Simulation summary

Calculations on Hf2 N5 Nb1 Zr2 [R-3m] with TM (remark: doubtful) yield an average DOS within approximately ±0.2 eV of the Fermi level of 0.376 states/eV per atom.
With PET-OMat-S+D3(BJ) (machine-learned potential), we obtain for K2TiBr6 [I4/m] (remark: without LO-TO splitting) a highest-frequency Γ mode without LO–TO splitting of 246 cm-1.
Calculations on Al3 As1 In2 Sb4 [Cm] with TPSSh yield a theoretical band gap Eg of 1.18 eV.
With HSE06+D3, we obtain for Br1 I1 [Cmcm] ((001) biaxial strain, ε∥ = -3%, ε⊥ = 0) (remark: doubtful) a mh* (harmonic average over directions) of 1.365 m_e.